First-principles data

PBE0-D3(BJ) on r2SCAN+rVV10 geometries predicts that the reaction Ga-O + H2 → Ga-H + H-O of one molecule with one Ga-O bond in non-crystalline InGaZnO₄ (at one 1.84 Å bond picked for a low product, with the attacked Ga bonded to 4 O, and the leaving O to 2 Ga and 1 Zn at angles of 89° and 96° to the bond) (remark: a learned potential made the glass; reducing the cations instead may be far more favourable; leaves out any barrier to the bond's final parting) has a calculated gamma-point energy gap of the simulation cell at the TS geometry of 2.81 eV.
HSE06 on r2SCAN+rVV10 geometries predicts that a free-standing (010) film of 6 cation layers cut from polar orthorhombic (Pca21) HfO2 (polar axis c, with 4 H2O taken up on each face per 26 Å² cell) (remark: this method missed its lab check; some molecules are loosely bound and turn easily; sensitive to the arrangement of H; the k-mesh can miss a band edge) has an ionisation energy I from bulk E_v (mean of top and bottom faces) of 8.68 eV.
rev-vdW-DF2 predicts that the surface reaction SiH₂I_ads → SiH₂_ads + I_ads on single-crystal Mo(321) (remark: the saddle is mainly another motion than the bond's breaking) has a TS Si···I distance (bond cleavage) of 2.58 angstrom, a magnitude of the imaginary vibrational wavenumber at the saddle point, slab kept rigid of 33 cm⁻¹, a net adsorbate charge at the transition state from Bader analysis of -0.58 e and a ZPE difference between transition state and initial state of -0.02 eV.
r2SCAN gives an O atom (bonded to 3 In and 1 Ga; 2.90 Å from the defect) at an O vacancy holding one H (charge +1; as H on metal; the missing O was bonded to 2 In and 1 Ga; nearest metals In at 2.1 Å, In at 2.1 Å, Ga at 2.8 Å, Zn at 3.7 Å and Ga at 3.9 Å) in amorphous multicomponent oxide with In, Ga and Zn cations in a mole ratio of 2:1:1 (remark: such values missed their lab check; a learned potential made the glass; includes a lasting rearrangement of the glass) a ¹⁷O quadrupolar coupling constant C_Q of -1.96 MHz and a quadrupolar asymmetry of 0.69.
PBE0-D3(BJ)//ωB97X-D3(BJ) predicts that the gas-phase dissociation CuCl(vtms) → Cu(vtms) + Cl (vtms: vinyltrimethylsilane) (remark: not checked against measurements) has a D_0 of 5.10 eV.
HSE06+D3(BJ)//r2SCAN+rVV10 gives a single W adatom on α-cristobalite SiO2(101) with 4.9 F per nm² (unreacted with the surface) (remark: the same calculation in r2SCAN+rVV10 missed its lab check; rests on an intact structure that is metastable against reacting with the surface) an adatom adsorption energy vs. free atom, sign chosen so that positive means bound of 0.35 eV.
r2SCAN gives an O atom (bonded to 4 In; 3.14 Å from the defect) at an O vacancy (charge 0; the missing O was bonded to 2 In and 1 Ga; nearest metals In at 1.7 Å, In at 1.7 Å, Ga at 2.6 Å, Ga at 3.1 Å and Ga at 3.3 Å) in amorphous In-Ga oxide (In:Ga = 2:1) (remark: not checked against measurements; a learned potential made the glass; it may ionize in a larger cell; with the core hole its sign may differ) an initial-state ΔBE(O 1s) vs. the O mean in the defect-free film of -0.39 eV and an O 1s BE shift (initial state only, same atom, defective minus pristine) of -0.27 eV.
r2SCAN ΔSCF on r2SCAN+rVV10 geometries predicts that a C atom (bonded to 3 H and Si; one of 3 alike) of intact adsorbed SiMe3(OMe) on bare Si(100) p(2×2) surface with tilted dimers (coverage 0.85 per nm²) (remark: not checked against measurements; at best metastable, as a reacted form is lower) has a core-level C 1s binding-energy shift (relative to C bonded to 3 H and Si in gaseous SiMe3(OMe)) of -0.18 eV, an initial-state part of the C 1s shift (relative to C bonded to 3 H and Si in gaseous SiMe3(OMe)) of 1.43 eV and a final-state (screening) part of the C 1s shift (relative to C bonded to 3 H and Si in gaseous SiMe3(OMe)) of -1.61 eV.
harmonic transition-state theory on RPBE//rev-vdW-DF2 predicts that the reaction Ir(MeCp)(cod)* → Ir(cyclo[C(CH2)CHCHCHCH])(cod)* + H* on Ir(111) precovered with 0.6 (MeCp) per nm² (1.61 nm² cell, cod: 1,5-cyclooctadiene) (remark: may be too fast, as any rise to the separated fragments isn't counted; the reactant is unbound in this method, so this means little) has a log₁₀ of the forward rate constant k_f (s⁻¹) at 200 °C of 4.3, a log₁₀ of the forward rate constant k_f (s⁻¹) at 300 °C of 5.8 and a log₁₀ of the forward rate constant k_f (s⁻¹) at 400 °C of 6.8.
HSE06 gives a germanium–vacancy defect pair (GeZr–VO) in monoclinic zirconia in P2₁/c (in its lowest form at each charge) (remark: its two charges lie on unlike sites or axes; not checked against measurements) an ε(+2/0) − E_VBM at ΔV/V = -1.5% (hydrostatic) of 3.186 eV, an ε(+2/0) − E_VBM at ΔV/V = +1.5% (hydrostatic) of 3.094 eV, a CTL (+2/0) referenced to the valence band edge, -2% in-plane biaxial strain on (001) of 3.379 eV, a (+2/0) charge transition level above the VBM at -1% strain under uniaxial stress along [100] of 3.165 eV and a (+2/0) charge transition level above the VBM at +1% strain under uniaxial stress along [100] of 3.101 eV.
r2SCAN+rVV10 predicts that a neutral Ge atom on Si's site in clean Si(001)-2×1, strained by +1.5% in its plane (2.44 nm² cell) has an average Ge–host bond length for Ge in the sixth atomic layer of 2.40 angstrom and a mean length of the Ge atom's bonds to the host (in the ninth atomic layer) of 2.40 Å.
r2SCAN-D4//ωB97X-D3(BJ) predicts that gaseous ZrI3 (name: zirconium triiodide) has a VIE of 7.40 eV.
B2GP-PLYP-D3(BJ)//ωB97X-D3(BJ) predicts that the gas-phase dissociative ionization e⁻ + SiF(NMe2) → Si(NMe2) + F⁺ + 2 e⁻ (remark: not checked against measurements) has a thermodynamic threshold (T = 0 K) of 23.64 eV.
transition-state theory on rev-vdW-DF2//r2SCAN+rVV10 gives the reaction IMe → C5H7N2* + H* (by C-H scission; IMe = 1,3-dimethylimidazol-2-ylidene) on bare Ru(0001) slab (1.01 nm² cell, gas at 10 Pa) (remark: this method missed its lab check on sticking probabilities) an E_a(from adsorbed state, 250 °C) in the Arrhenius rate law of 0.60 eV, a log10 of the rate constant from the adsorbed state in s⁻¹ at 250 °C of 8.6, a log10(k_rev/s⁻¹) at 250 °C of 4.5 and a base-10 logarithm of the reactive sticking coefficient, 250 °C of 0.0.
ωB97M-V//ωB97X-D3(BJ) gives gaseous InBr3(thf) (name: tribromo(tetrahydrofuran)indium) a proportion of Br 4p character in the vertically ionised molecular orbital of 99 % and a hole-orbital RMS radius (vertical ionisation) of 1.9 angstrom.
r2SCAN+rVV10 predicts that the reaction [C11H19O2]* + Mo(CO)6 → [C11H19O2]Mo(CO)5* + CO at a full inhibitor layer of 2,2,6,6-tetramethyl-3,5-heptanedione (enol) (bound by Hthd + NH2* → C11H19O2* + NH3; 1.7 per nm²), less one molecule per cell, on amorphous Si3N4 with 4.3 NH2 and 4.3 NH per nm² (1.16 nm² cell) (remark: one patch of a glass that a learned potential made; the reference layer relaxed to a lower form; the slab has a lower form) has a q_B(reacting O, TS) from Bader charge analysis of -1.23 e, a q_B(reacting Mo, TS) from Bader charge analysis of 1.48 e and a q_B(reacting C, TS) from Bader charge analysis of 1.13 e.